Calculated properties

time-dependent LDA gives lithium sulfide (P4_2/mnm) a main peak of electron energy loss by TDDFT of 15.1 eV.
time-dependent r2SCAN gives W3Pt (Pm-3n) a main peak of electron energy loss by TDDFT of 26.8 eV.
time-dependent LDA gives SiP2 (P-421m) a main peak of electron energy loss by TDDFT of 17.9 eV.
time-dependent LDA gives BeHCl (I-4m2) a main peak of electron energy loss by TDDFT of 20.1 eV.
time-dependent LDA predicts that Cs2NaAlCl6 (Fm-3m) has a main peak of electron energy loss by TDDFT of 21.8 eV.
time-dependent LDA gives Rb2NaAlCl6 (Fm-3m) a main peak of electron energy loss by TDDFT of 22.2 eV.
time-dependent r2SCAN predicts that willemite-II silicon nitride (I-43d) has a main peak of electron energy loss by TDDFT of 25.1 eV.
time-dependent LDA predicts that MgH3SCl3 (Pm) has a main peak of electron energy loss by TDDFT of 20.7 eV.
time-dependent r2SCAN predicts that Li2Mo3Ir15 (Cmmm) has a main peak of electron energy loss by TDDFT of 30.3 eV.
time-dependent r2SCAN gives MnOs (Pm-3m) a main peak of electron energy loss by TDDFT of 28.5 eV.
time-dependent r2SCAN gives TiRu3B (Pm-3m) a main peak of electron energy loss by TDDFT of 25.7 eV.
time-dependent LDA predicts that LiMgSCl (P4/mmm) has a main peak of electron energy loss by TDDFT of 17.5 eV.